Formula  Space group  Functional  Result
ScRbTe2  R-3m  DFT-r2SCAN  electronic permittivity 6.97
LiUO5B  P-1  DFT-r2SCAN  electronic permittivity 3.51
Li2SrTiO4  I-42m  DFT-r2SCAN  electronic permittivity 3.43; lowest optical vibration at Γ 180 cm⁻¹; highest vibration at Γ, with the longitudinal shift 814 cm⁻¹
Bi4O7  Pnma  DFT-r2SCAN  electronic permittivity 6.70
BeLuF5  C2/c  DFT-r2SCAN  electronic permittivity 1.95; lowest optical vibration at Γ 52 cm⁻¹; highest vibration at Γ, with the longitudinal shift 938 cm⁻¹
HfLi4Te4  P2/m  DFT-r2SCAN  electronic permittivity 7.45; lowest optical vibration 52 cm⁻¹; highest vibration at Γ, with the longitudinal shift 383 cm⁻¹; largest principal refractive index 3.04; largest principal Born charge of Hf 7.72 e
HP-bismuth(III) oxide  -  DFT-r2SCAN  electronic permittivity 6.69
ZrBaGe3O9  P-6c2  DFT-r2SCAN  electronic permittivity 3.11; lowest optical vibration at Γ 55 cm⁻¹; highest vibration at Γ, with the longitudinal shift 922 cm⁻¹; mean frequency of the polar vibrations 110 cm⁻¹
elpasolite InNaCs2F6  -  DFT-r2SCAN  electronic permittivity 2.29
Ti3Nd2Li2O10  P2_1/c  DFT-r2SCAN  electronic permittivity 4.95; lowest optical vibration at Γ 23 cm⁻¹; highest vibration at Γ, with the longitudinal shift 898 cm⁻¹; mean frequency of the polar vibrations 85 cm⁻¹
zinc ultraphosphate (ZnP4O11)  P2_1/c  DFT-r2SCAN  electronic permittivity 2.48; lowest optical vibration 34 cm⁻¹; highest vibration at Γ, with the longitudinal shift 1410 cm⁻¹; polar coupling factor 1/ε∞ − 1/ε0 0.220
pyrochlore thallium niobate  -  DFT-r2SCAN  electronic permittivity 7.02; lowest optical vibration -104 cm⁻¹; highest vibration at Γ, with the longitudinal shift 833 cm⁻¹